Calculated properties

| Crystal | Space group | System | Functional | Result |
|---|---|---|---|---|
| rock salt hafnium nitride | No. 225 | (1 1 1) surface, half a layer of Hf termination above N | r2SCAN | outer atoms move out from slab middle (Hf) -0.20 Å |
| K3Ta2S11 | No. 15 | (0 0 1) surface, S (out of KS2) termination above KS (out of KS2) and K, from the bulk band edges | HSE06 | electron affinity 2.6 eV |